Simulation summary

According to GGA-PBEsol, tetragonal Ta₂O₅ (I4/mmm, no. 139) has a calculated band-gap energy of 1.57 eV. In the lab, Ta2O5 (phase not stated) shows a band gap of 4.0 eV.